Simulation summary

HSE06 run on Ge3Si4C3 (space group Cm), at 16 GPa finished: atomic volume = 12.6 A^3/atom
AM05 run on tetragonal Sc2NbVO8 (space group No. 119) finished: calculated smallest valence-to-conduction band gap at the same k-point = 3.011 eV
LDA run on tetragonal Cs2Cd2PBi (space group No. 99) finished: lowest zone-center optical phonon frequency (negative if imaginary) = 45.51 1/cm
r2SCAN run on tetragonal ZnSnSb2 (space group No. 122), +1.6% uniaxial strain along [110] finished: strain energy = 1.720 meV/atom, longitudinal stress in uniaxial tension (+) or compression (−) = 1.090 GPa
PBEsol run on orthorhombic Ba3HfTi2O9 (space group No. 38), -2.25% biaxial strain in the (010) plane finished: effective mass of electrons = 1.55 mₑ
HSE06+BSE run on hexagonal CuCNS (space group No. 186) finished: BSE refractive index at 589 nm = 2.320
r2SCAN run on Sr2In (space group P-62m) finished: unit-cell edge length a = 9.582 Å, length of lattice vector c = 4.558 Å, mass per unit volume = 3.987 g/cm³, mean nearest-neighbor separation = 3.540 Å
MACE-MPA-0 (machine-learned potential) run on rhombohedral Cs2Rb2KCuP2 (space group No. 166) finished: bulk modulus B = 15 GPa
SevenNet-0 (machine-learned potential) run on LaYCu2Si2 (space group P-3m1) finished: bulk modulus B = 86 GPa
r2SCAN+D3(BJ) run on monoclinic C28H22O2S4 (space group No. 14), at 0.5 GPa finished: direction-averaged hole mass mh (harmonic mean) = 1.370 mₑ
HSE06+D3 run on tetragonal Bi3S3O2 (space group No. 139) finished: calculated smallest valence-to-conduction band gap at the same k-point = 0.827 eV
HSE06+D3(BJ) run on rhombohedral HfSHCl (space group No. 160) (remark: doubtful) finished: effective mass of electrons = 0.73 mₑ
MACE-MPA-0 (machine-learned potential) run on tetragonal Ru5Pt4Mn (space group No. 123) (remark: not the ground state) finished: formation energy = 0.05 eV atom⁻¹
r2SCAN run on orthorhombic Co2Ge (space group No. 62) finished: electronic density of states near the Fermi level (within about 0.4 eV) = 0.750 states/eV per atom, spin polarisation of the electronic states near the Fermi level = -42.84 %, highest spin magnetic moment among all atomic sites = 1.130 μ_B
RPA@r2SCAN run on orthorhombic Ni2PdAgIn2 (space group No. 38) finished: formation energy = -0.05 eV atom⁻¹
PBEsol run on orthorhombic Nb9Cu (space group No. 65) finished: electronic density of states near the Fermi level (within about 0.2 eV) = 1.134 states/eV per atom
HSE06 run on rhombohedral ScInGaAlSe6 (space group No. 146) finished: calculated smallest valence-to-conduction band gap at the same k-point = 1.968 eV
GFN1-xTB (tight binding) run on monoclinic WSSe (space group No. 6), +2.25% uniaxial strain along [001], other dimensions held (remark: doubtful: it relaxed to a cell whose proportions differ from the given one's by over 8%) finished: effective mass of electrons = 0.73 mₑ
MACE-MPA-0 (machine-learned potential) run on tetragonal Na2HfTaO6 (space group No. 123) finished: atomic volume = 13.4 A^3/atom
HSE06 run on CdSb2 (space group I4122) finished: calculated energy band gap = 0.37 eV
PET-OMat-S (machine-learned potential) run on tetragonal MnFePtNi (space group No. 99) (remark: not the ground state; without LO-TO splitting) finished: highest-frequency Γ mode without LO–TO splitting = 255 1/cm
r2SCAN run on tetragonal V8Ta (space group No. 139), -0.75% biaxial strain in the (001) plane finished: lattice strain perpendicular to the (001) planes = 0.782 %
r2SCAN run on monoclinic Tl2Te5 (space group No. 12) finished: formation energy = -0.16 eV atom⁻¹
r2SCAN run on trigonal AgNi3Au3In3 (space group No. 156) finished: mass per unit volume = 11.52 g/cm³, mean nearest-neighbor separation = 2.584 Å, unit-cell edge length a = 4.330 Å, length of lattice vector c = 10.83 Å, average of the 11 shortest interatomic distances from the Ag site = 2.845 Å
r2SCAN+D3(BJ) run on monoclinic C4H4FN3O (space group No. 14), at 2 GPa finished: direction-averaged hole mass mh (harmonic mean) = 2.820 mₑ
PBEsol run on W2Mo5 (space group I4/mmm) finished: lowest zone-center optical phonon frequency (negative if imaginary) = 81.72 1/cm
vdW-DF2 run on trigonal InSb4Se7 (space group No. 164), on the lattice of InSb4Te7 finished: electronic density of states near the Fermi level (within about 0.4 eV) = 0.275 states/eV per atom
PET-OMat-S (machine-learned potential) run on tetragonal Ti2FeIr2PdZn2 (space group No. 115) finished: formation energy = -0.56 eV atom⁻¹
LDA run on monoclinic BaSrCu3O5 (space group No. 12), C2/m order with 80% unlike pairs finished: electronic density of states near the Fermi level (within about 0.4 eV) = 0.316 states/eV per atom
HSE06 run on cubic Fe7InN2 (space group No. 225) finished: electronic density of states near the Fermi level (within about 0.2 eV) = 0.261 states/eV per atom, spin polarisation of the electronic states near the Fermi level = -35.55 %, highest spin magnetic moment among all atomic sites = 3.139 μ_B
PBEsol run on CuAu-I ordered In0.5Ga0.5As finished: atomic volume = 25.5 A^3/atom
r2SCAN run on tetragonal AgCu3Al3 (space group No. 107) (remark: doubtful: it includes the strain energy of another functional's geometry) finished: formation energy = -0.11 eV atom⁻¹